DFT results

hydroxylated alpha-Al2O3 (0001) carrying 15.3 × 10¹⁴ bridging OH/cm², gain peak (mostly the symmetric C-H stretch of CH2 bonded to C and Si) in the infrared difference spectrum (after less before, reacting groups only, field normal to the surface, 20 cm-1 line width) of the step O-H* + Si(nPr)Cl3 → O-Si(nPr)Cl2* + HCl, in-plane cell area of 1.4 nm²
functional: r²SCAN+rVV10
remark: not checked against measurements; the product may have lower forms
IR intensity increase ΔI per cell, as one line of the same peak height: 4.5 km/mol

(101)-oriented alpha-cristobalite SiO2 with 4.9 Q3 Si-OH surface sites per nm², gain peak (mostly the twist of CH2 bonded to two C; the higher in wavenumber of 2 such) in the infrared difference spectrum (after less before, reacting groups only, field normal to the surface, 20 cm-1 line width) of the step O-H* + Ir(EtCp)(cod) → O-Ir(cod)* + EtCpH (cod = 1,5-cyclooctadiene), in-plane cell area of 1.6 nm²
functional: r²SCAN+rVV10
remark: not checked against measurements; the product may have lower forms
IR intensity increase ΔI per cell, as one line of the same peak height: 2.3 km/mol

otherwise H-terminated Si(001)-2×1, gain peak (mostly the antisymmetric Ge-H stretch of GeH2 bonded to Ge and Si) in the infrared difference spectrum (after less before, reacting groups only, field normal to the surface, 20 cm-1 line width) of the step Ge2H6(g) → Ge2H5* + H* (at the two atoms of one dimer (bare Si and bare Si)), in-plane cell area of 2.4 nm²
functional: r²SCAN+rVV10
remark: not checked against measurements; the product may have lower forms
IR intensity increase ΔI per cell, as one line of the same peak height: 21 km/mol

bare Mo(110), gain peak (mostly the wag of CH2 bonded to C and two Mo) in the infrared difference spectrum (after less before, reacting groups only, field normal to the surface, 20 cm-1 line width) of the step Et* → CH2=CH2* + H* (earlier: Et is adsorbed alone), 1.1 nm² cell
functional: r²SCAN+rVV10
remark: not checked against measurements; the product may have lower forms
IR intensity increase ΔI per cell, as one line of the same peak height: 3.4 km/mol

clean β-Si3N4(0001) surface, gain peak (mostly the antisymmetric C-H stretch of CH3 bonded to Si) in the infrared difference spectrum (after less before, reacting groups only, field normal to the surface, 20 cm-1 line width) of the step SiMe3(NMe2) → SiMe3* + NMe2*, in-plane cell area of 1.5 nm²
functional: r²SCAN+rVV10
remark: not checked against measurements; the product may have lower forms
IR intensity increase ΔI per cell, as one line of the same peak height: 2.2 km/mol

hydroxylated m-HfO2(-111) (2.3 terminal OH and 2.3 μ-OH per nm²), gain peak (mostly the antisymmetric deformation of CH3 bonded to C) in the infrared difference spectrum (after less before, reacting groups only, field normal to the surface, 20 cm-1 line width) of the step O-H* + Ru(EtCp)(dmpd) → O-Ru(EtCp)* + Hdmpd (dmpd = 2,4-dimethylpentadienyl), in-plane cell area of 1.3 nm²
functional: r²SCAN+rVV10
remark: not checked against measurements; the product may have lower forms
IR intensity increase ΔI per cell, as one line of the same peak height: 4.1 km/mol

amorphous InGaZnO4 with 6.9 OH per nm², gain peak (mostly the O-H stretch of OH bonded to two Zn) in the infrared difference spectrum (after less before, reacting groups only, field normal to the surface, 20 cm-1 line width) of the step O-H* + O-AlMe2* → (O)2AlMe* + CH4 (earlier: AlMe3 monomer binds at O-H and loses Me as CH4), 1.2 nm² cell
functional: r²SCAN+rVV10
remark: not checked against measurements; one small patch, and a learned potential made the glass; noisy force constants; the product may have lower forms
IR intensity increase ΔI per cell, as one line of the same peak height: 15 km/mol

iridium(111) carrying a quarter monolayer of oxygen in fcc hollows, (2×2), gain peak (mostly the bend of CH bonded to two C and Ru; the 3rd highest in wavenumber of 3 such) in the infrared difference spectrum (after less before, reacting groups only, field normal to the surface, 20 cm-1 line width) of the step RuCp2 → C10H9Ru* + H* (RuCp2 dissociates at a C-H bond of a ring), in-plane cell area of 1.0 nm²
functional: r²SCAN+rVV10
remark: not checked against measurements; the product may have lower forms
IR intensity increase ΔI per cell, as one line of the same peak height: 1.7 km/mol